Density, by material and method

beta-GaS (P63/mmc)
- lab: 3.8 g/cm³ (hexagonal, 298 K)
- lab: 3.86 g/cm³ (298 K)
- lab: 3.864 g/cm³
- lab: 3.75 g/cm³ (hexagonal)
- calculated, rev-vdW-DF2: 3.85 g/cm³
- calculated, vdW-DF3-opt2: 3.88 g/cm³
- calculated, hybrid DFT (HSE06): 3.49 g/cm³
- calculated, HSE06+D3: 3.854 g/cm³
- calculated, r2SCAN+rVV10: 3.91 g/cm³
- calculated, r2SCAN+D4: 3.92 g/cm³
- calculated, DFT (PBE): 3.33 g/cm³
- calculated, DFT (r2SCAN): 3.75 g/cm³

Os2Si3 (Pbcn)
- lab: 11.15 g/cm³ (orthorhombic Ru2Ge3 type, X-ray density)
- calculated, DFT (r2SCAN): 11.01 g/cm³
- calculated, DFT (PBEsol): 11.06 g/cm³

Np(BH4)4 (P42/nmc)
- lab: 2.23 g/cm³
- lab: 2.21 g/cm³ (tetragonal)
- calculated, r2SCAN+rVV10: 2.37 g/cm³

CsEu(NH2)3 (C2/c)
- lab: 3.68 g/cm³ (distorted perovskite, single crystal, direct density measurement)
- calculated, DFT (r2SCAN): 3.64 g/cm³